chlorinated rutile TiO2(110), with 2.6 terminal Cl and 2.6 bridging Cl per nm², etch step *TiCl2 + *O + HF(g) + HF(g) → *TiCl2-F + *O-H + HF(g), where F is shared with Ti (HF splitting its H-F bond over TiCl2 and O, with a second HF as the proton's relay), at a site where one Ti atom starts bonded to O at 1.83, O at 1.84, O at 1.96, O at 2.01, Cl at 2.47, Cl at 2.50 Å, 1.15 nm² cell
functional: r2SCAN+rVV10
remark: includes the strain of a crowded layer; sensitive to the slab's thickness; the saddle covers only a later part of the step
Bader charge of the reacting Ti atom at the transition state: 2.28 e
Bader charge of the reacting O atom at the transition state: -1.27 e